Calculated properties

crystal & symmetry & functional & magnetization M [Bohr magnetons per atom] \\
\hline
ScGaHfS5 & P-3m1 & r²SCAN+rVV10 & 0.00 \\